Q: What does DFT-PBEsol give for calcite (calcium carbonate) (+0.75% biaxial strain in the (10-10) plane)?
A: The energy relative to the unstrained cell is 0.312 meV/atom and the mean in-plane stress, positive in tension is 0.820 GPa.

Task: estimate the DFT (r2SCAN) result for MgAg2SnTe4 in I-4, No. 82 (+1.2% uniaxial strain along [100]).
Answer: energy relative to the unstrained cell 0.341 meV/atom and uniaxial stress, positive in tension 0.273 GPa

Q: What does PET-OMat-S (machine-learned potential) give for Al3BN4 in P-43m, No. 215 (+0.5% biaxial strain in the (110) plane)?
A: The energy relative to the unstrained cell is 0.820 meV/atom and the mean in-plane stress, positive in tension is 2.680 GPa.

Q: What does SCAN give for Ga3P2As in I-4m2, No. 119 (-1% biaxial strain in the (001) plane)?
A: The energy relative to the unstrained cell is 1.813 meV/atom and the mean in-plane stress, positive in tension is -1.502 GPa.